{"compound": "cubic TbB6 (terbium hexaboride)", "space_group": "Pm-3m, No. 221", "system": "La_Tb defect, 1/4 substitution", "method": "PBEsol", "substitution energy [eV]": -0.8}
{"compound": "Na2SnBr4", "space_group": "Cmmm", "system": "Pb substituting for Sn, 1 in 4", "method": "SevenNet-l3i5 (machine-learned potential)", "substitution energy [eV]": -0.4}
{"compound": "rhombohedral SrGe2 (strontium digermanide)", "space_group": "R-3m, No. 166", "system": "Sn_Ge defect (site 1 of 2), 1/16 substitution", "method": "MACE-MPA-0+D3(BJ) (machine-learned potential)", "substitution energy [eV]": 0.0}
{"compound": "CsBC4N4", "space_group": "C2/c", "system": "Ge substituting for B, 1 in 4", "method": "PBEsol", "remark": "doubtful: the cell isn't fully relaxed", "substitution energy [eV]": 4.4}
{"compound": "rhombohedral Ca1 Sb2 Ti1", "space_group": "R-3m, No. 166", "system": "Ga_Ti defect, 1/7 substitution", "method": "r²SCAN+SOC", "remark": "doubtful: it includes the strain energy of another functional's geometry", "substitution energy [eV]": 2.0}
{"compound": "ZnInGa3", "space_group": "P1", "system": "Ag substituting for Zn, 1 in 5", "method": "PBEsol", "substitution energy [eV]": -0.2}
{"compound": "L12 Ni3In", "system": "Sb_In defect, 1/8 substitution", "method": "r2SCAN", "remark": "doubtful", "substitution energy [eV]": -0.4}
{"compound": "monoclinic ordered BeGeP0.5As1.5", "space_group": "C2, No. 5", "system": "B_Ge defect, 1/8 substitution", "method": "BLYP", "remark": "doubtful: it includes the strain energy of another functional's geometry", "substitution energy [eV]": 1.0}
{"compound": "orthorhombic Au1 Nb1", "space_group": "Cmme, No. 67", "system": "Mo_Nb defect, 1/16 substitution", "method": "PET-OMat-S (machine-learned potential)", "substitution energy [eV]": 0.4}
{"compound": "hexagonal Ag4 Al6 Ca1", "space_group": "P-6m2, No. 187", "system": "Cd_Ag defect (9-fold site), 1/12 substitution", "method": "HSE06", "remark": "doubtful: it includes the strain energy of another functional's geometry", "substitution energy [eV]": 0.9}
{"compound": "orthorhombic Co2 La5 Te1", "space_group": "Fmmm, No. 69", "system": "Se_Te defect, 1/4 substitution", "method": "PBEsol", "substitution energy [eV]": -0.5}
{"compound": "orthorhombic ordered Mg0.25Cd0.75Se0.25Te0.75", "space_group": "Amm2, No. 38", "system": "Sb_Se defect, 1/4 substitution", "method": "PET-OMAD-S (machine-learned potential)", "substitution energy [eV]": 1.6}
{"compound": "Pt2Al3", "space_group": "P-3m1", "system": "Nb substituting for Al (6-fold site), 1 in 18", "method": "r2SCAN", "substitution energy [eV]": 2.5}
{"compound": "V4Rh4Co", "space_group": "I4/mmm", "system": "Pd substituting for Rh, 1 in 12", "method": "SG4", "remark": "doubtful: it includes the strain energy of another functional's geometry", "substitution energy [eV]": 0.5}
{"compound": "NbAs2", "space_group": "C2/m", "system": "Mo substituting for Nb, 1 in 16", "method": "OFR2", "remark": "doubtful: it includes the strain energy of another functional's geometry", "substitution energy [eV]": 1.0}
{"compound": "monoclinic Ca2 Ge1 S4", "space_group": "P21, No. 4", "system": "N_S defect (site 3 of 4), 1/16 substitution", "method": "r²SCAN+D3(BJ)", "substitution energy [eV]": 3.2}
{"compound": "orthorhombic Au1 Ca2 Ge4 Pt3", "space_group": "C222, No. 21", "system": "In_Ge defect (site 1 of 3), 1/12 substitution", "method": "BEEF-vdW", "remark": "doubtful: it includes the strain energy of another functional's geometry", "substitution energy [eV]": 0.1}
{"compound": "L12 MnNi3", "space_group": "Pm-3m", "system": "Ti substituting for Mn, 1 in 8", "method": "PET-OMat-S (machine-learned potential)", "substitution energy [eV]": -1.1}
{"compound": "rhombohedral N1 O1 Zr6", "space_group": "R-3, No. 148", "system": "As_N defect, 1/4 substitution", "method": "SevenNet-0 (machine-learned potential)", "substitution energy [eV]": 2.7}
{"compound": "Heusler MgNi2In", "system": "Sn_Mg defect, 1/8 substitution", "method": "PET-MAD-S 1.6 (machine-learned potential)", "substitution energy [eV]": 0.4}
{"compound": "tetragonal Al1 In5 Sb6", "space_group": "P-4m2, No. 115", "system": "As_Sb defect (site 2 of 3), 1/24 substitution", "method": "LDA", "remark": "doubtful: it includes the strain energy of another functional's geometry", "substitution energy [eV]": -0.3}
{"compound": "tetragonal Ag3 Br4 Li1", "space_group": "I-42m, No. 121", "system": "Pb_Li defect, 1/4 substitution", "method": "LDA", "remark": "doubtful: it includes the strain energy of another functional's geometry", "substitution energy [eV]": 3.4}
{"compound": "monoclinic Al6 As1 Sb5", "space_group": "Cm, No. 8", "system": "P_Sb defect (site 4 of 5), 1/30 substitution", "method": "vdW-DF-cx", "remark": "doubtful: it includes the strain energy of another functional's geometry", "substitution energy [eV]": -0.7}
{"compound": "trigonal Au5 In1 Sn6", "space_group": "P-3m1, No. 164", "system": "Sb_Sn defect (site 3 of 3), 1/18 substitution", "method": "r²SCAN-L", "remark": "doubtful: it includes the strain energy of another functional's geometry", "substitution energy [eV]": 0.2}